Ga2AlP2As (space group P3m1), +3.6% biaxial strain in the (0001) plane, other dimensions held by r2SCAN → energy relative to the unstrained cell 32.34 meV/atom, mean in-plane stress, positive in tension 6.382 GPa
In₅P₄Sb (space group Imm2), -1.2% biaxial strain parallel to (100) by GFN1-xTB (tight binding) → energy relative to the unstrained cell 2.418 meV/atom, mean in-plane stress, positive in tension -1.158 GPa